Compound	Symmetry	Functional	Interband ε2 (3 eV)	Interband ε2 (5 eV)
Ag5Se2S	Imm2	r2SCAN meta-GGA	4.5	7.1